{"compound": "ZrTeS5", "space_group": "Amm2", "method": "GGA-PBE", "density of electronic states g(E) within roughly 0.2 eV on either side of the Fermi level [states/eV per atom]": 0.449}
{"compound": "Zr2CN", "space_group": "R-3m", "method": "GGA-PBE", "density of electronic states g(E) within roughly 0.2 eV on either side of the Fermi level [states/eV per atom]": 0.259, "mean carrier speed at the Fermi energy [10⁵ m/s]": 8.002}
{"compound": "TaMoSe2Te2", "space_group": "P3m1", "system": "+1.2% biaxial strain in the (0001) plane", "method": "rev-vdW-DF2", "density of electronic states g(E) within roughly 0.2 eV on either side of the Fermi level [states/eV per atom]": 0.521, "energy difference ΔE with respect to the unstrained lattice [meV/atom]": 3.351, "direction-averaged in-plane stress σ_ip (positive for tension) [GPa]": 1.946}
{"compound": "Pt3NiGe2Si2", "space_group": "Pm", "method": "r²SCAN", "density of electronic states g(E) within roughly 0.2 eV on either side of the Fermi level [states/eV per atom]": 0.288}
{"compound": "ordered PtGe0.5Si0.5", "space_group": "Pmc21", "system": "-2% biaxial strain in the (001) plane", "method": "GGA-PBEsol", "remark": "doubtful: the k-mesh, or the interpolation on it, may be too coarse", "density of electronic states g(E) within roughly 0.2 eV on either side of the Fermi level [states/eV per atom]": 0.249}
{"compound": "NbVN2", "space_group": "Imm2", "method": "GGA-PBE", "density of electronic states g(E) within roughly 0.2 eV on either side of the Fermi level [states/eV per atom]": 0.148}
{"compound": "NiZnInBi", "space_group": "P3m1", "system": "+0.5% biaxial strain in the (0001) plane", "method": "LDA", "density of electronic states g(E) within roughly 0.2 eV on either side of the Fermi level [states/eV per atom]": 0.382, "mean carrier speed at the Fermi energy [10⁵ m/s]": 8.228, "energy difference ΔE with respect to the unstrained lattice [meV/atom]": 0.431, "direction-averaged in-plane stress σ_ip (positive for tension) [GPa]": 0.754}
{"compound": "HfTiGe2", "space_group": "Pmma", "system": "+3.6% biaxial strain in the (001) plane", "method": "LDA", "density of electronic states g(E) within roughly 0.2 eV on either side of the Fermi level [states/eV per atom]": 0.474}
{"compound": "AgCuSnBi", "space_group": "P3m1", "method": "GGA-PBEsol", "density of electronic states g(E) within roughly 0.2 eV on either side of the Fermi level [states/eV per atom]": 0.382, "mean carrier speed at the Fermi energy [10⁵ m/s]": 8.628}
{"compound": "Mn4GaAlB4", "space_group": "C2/m", "method": "LDA", "density of electronic states g(E) within roughly 0.2 eV on either side of the Fermi level [states/eV per atom]": 0.689, "spin polarisation of the electronic states near the Fermi level [%]": 21.73, "largest local magnetic moment (spin contribution) [Bohr magnetons]": 0.323}
{"compound": "TaWCo6", "space_group": "P4/mmm", "method": "TPSS", "density of electronic states g(E) within roughly 0.2 eV on either side of the Fermi level [states/eV per atom]": 0.916}
{"compound": "Pd3PtGe2Si2", "space_group": "Pm", "system": "+0.5% uniaxial strain along [100]", "method": "GGA-PBE", "density of electronic states g(E) within roughly 0.2 eV on either side of the Fermi level [states/eV per atom]": 0.277}
{"compound": "MoReS4", "system": "freestanding sheet, -3% biaxial strain in its plane", "method": "LDA", "density of electronic states g(E) within roughly 0.2 eV on either side of the Fermi level [states/eV per atom]": 0.433, "energy difference ΔE with respect to the unstrained lattice [meV/atom]": 21.92, "average in-plane stress (tensile positive) [N/m]": -4.632}
{"compound": "PdAuSn4Sb4", "space_group": "C222", "system": "+1.2% uniaxial strain along [010]", "method": "GGA-PBEsol", "remark": "doubtful", "density of electronic states g(E) within roughly 0.2 eV on either side of the Fermi level [states/eV per atom]": 0.494, "energy difference ΔE with respect to the unstrained lattice [meV/atom]": 0.838}
{"compound": "Ru2Rh", "space_group": "C2/c", "system": "+2.4% uniaxial strain along [001], other dimensions held", "method": "PW91", "density of electronic states g(E) within roughly 0.2 eV on either side of the Fermi level [states/eV per atom]": 0.927}
{"compound": "MoSnN2", "space_group": "R-3m", "system": "at 7.5 GPa", "method": "r²SCAN", "density of electronic states g(E) within roughly 0.2 eV on either side of the Fermi level [states/eV per atom]": 0.609, "mean carrier speed at the Fermi energy [10⁵ m/s]": 4.293}
{"compound": "ReWS2Se2", "space_group": "P3m1", "system": "at 4.5 GPa", "method": "PBE+D3(BJ)", "density of electronic states g(E) within roughly 0.2 eV on either side of the Fermi level [states/eV per atom]": 0.424}
{"compound": "D022-TiGa3", "space_group": "I4/mmm", "system": "+1.6% biaxial strain in the (100) plane, other dimensions held", "method": "LAK", "density of electronic states g(E) within roughly 0.2 eV on either side of the Fermi level [states/eV per atom]": 0.317, "mean carrier speed at the Fermi energy [10⁵ m/s]": 6.311}
{"compound": "η-AuSn4", "space_group": "Ccce", "system": "-0.5% biaxial strain in the (001) plane", "method": "r²SCAN", "density of electronic states g(E) within roughly 0.2 eV on either side of the Fermi level [states/eV per atom]": 0.400, "energy difference ΔE with respect to the unstrained lattice [meV/atom]": 0.467, "direction-averaged in-plane stress σ_ip (positive for tension) [GPa]": -0.572}
{"compound": "MnFePd3Ni3", "space_group": "P-4m2", "method": "LDA", "density of electronic states g(E) within roughly 0.2 eV on either side of the Fermi level [states/eV per atom]": 0.785, "spin polarisation of the electronic states near the Fermi level [%]": -44.09, "largest local magnetic moment (spin contribution) [Bohr magnetons]": 3.426}
{"compound": "body-centered tetragonal Sn", "space_group": "I4/mmm", "system": "started as I4/mmm", "method": "GGA-PBE", "density of electronic states g(E) within roughly 0.2 eV on either side of the Fermi level [states/eV per atom]": 0.549, "ΔE with respect to the β-tin structure [meV/atom]": 18.52}
{"compound": "CuInO2", "space_group": "P4mm", "method": "LDA", "density of electronic states g(E) within roughly 0.2 eV on either side of the Fermi level [states/eV per atom]": 0.280, "mean carrier speed at the Fermi energy [10⁵ m/s]": 5.848}
{"compound": "Ti2O3", "space_group": "R3m", "method": "GGA-PBEsol", "density of electronic states g(E) within roughly 0.2 eV on either side of the Fermi level [states/eV per atom]": 0.614, "spin polarisation of the electronic states near the Fermi level [%]": 15.17, "largest local magnetic moment (spin contribution) [Bohr magnetons]": 0.448}
{"compound": "ZrNiGe2Si2", "space_group": "C2", "system": "on the lattice of TiNiGe2Si2", "method": "r²SCAN", "density of electronic states g(E) within roughly 0.2 eV on either side of the Fermi level [states/eV per atom]": 0.440}
{"compound": "Ti2CN", "space_group": "Pmm2", "system": "+2.4% biaxial strain in the (100) plane, other dimensions held", "method": "GGA-PBE", "density of electronic states g(E) within roughly 0.2 eV on either side of the Fermi level [states/eV per atom]": 0.774, "mean carrier speed at the Fermi energy [10⁵ m/s]": 2.129, "energy difference ΔE with respect to the unstrained lattice [meV/atom]": 19.35, "direction-averaged in-plane stress σ_ip (positive for tension) [GPa]": 11.75}
{"compound": "Ti2NbCN2", "space_group": "Imm2", "system": "on the lattice of Ti2HfCN2", "method": "GGA-PBE", "density of electronic states g(E) within roughly 0.2 eV on either side of the Fermi level [states/eV per atom]": 0.396}
{"compound": "Fe2Co", "space_group": "Fmmm", "method": "optB86b-vdW", "density of electronic states g(E) within roughly 0.2 eV on either side of the Fermi level [states/eV per atom]": 0.782, "mean carrier speed at the Fermi energy [10⁵ m/s]": 3.536, "spin polarisation of the electronic states near the Fermi level [%]": -35.66, "largest local magnetic moment (spin contribution) [Bohr magnetons]": 2.469}
{"compound": "ordered Sn1.5Si1.5C", "space_group": "P3m1", "system": "on the lattice of Ge3Si3C2", "method": "MS2", "density of electronic states g(E) within roughly 0.2 eV on either side of the Fermi level [states/eV per atom]": 0.399}
{"compound": "SnReS3Te", "space_group": "P3m1", "method": "PBE+D3(BJ)", "density of electronic states g(E) within roughly 0.2 eV on either side of the Fermi level [states/eV per atom]": 0.502}
{"compound": "Co6Pd", "space_group": "C2/m", "method": "r²SCAN+rVV10", "density of electronic states g(E) within roughly 0.2 eV on either side of the Fermi level [states/eV per atom]": 0.818, "spin polarisation of the electronic states near the Fermi level [%]": -67.75, "largest local magnetic moment (spin contribution) [Bohr magnetons]": 1.954}
{"compound": "Ta2Si", "space_group": "I4/mcm", "method": "LDA", "density of electronic states g(E) within roughly 0.2 eV on either side of the Fermi level [states/eV per atom]": 0.582}
{"compound": "Fe6PtNi", "space_group": "P4/mmm", "method": "vdW-DF-cx", "density of electronic states g(E) within roughly 0.2 eV on either side of the Fermi level [states/eV per atom]": 0.931, "spin polarisation of the electronic states near the Fermi level [%]": -59.83, "largest local magnetic moment (spin contribution) [Bohr magnetons]": 2.759}